| formula | space group | system | method | surface energy [J/m2] |
|---|---|---|---|---|
| CsAlTe2 | C2/c | (001) surface, 11.9 Å film | PET-MAD-S 1.6 (machine-learned potential) | 0.32 |
| AuAg4 | R-3m | (10-11) surface, 7.4 Å film | r²SCAN | 1.04 |
| ScPdAuAg(100) | I-4m2 | film thickness 4.0 Å | PBEsol | 1.51 |
| BaMgAuAg | R3m | (11-20) surface, 7.1 Å film | PET-MAD-S 1.6 (machine-learned potential) | 0.69 |